Crystal  Space group  Case  Theory  Remark  Highest zone-center phonon frequency [cm⁻¹]
Mg₃BiPAs₂  P6̄m2, #187  at 0.5 GPa  DFT-PBEsol  without LO-TO splitting  415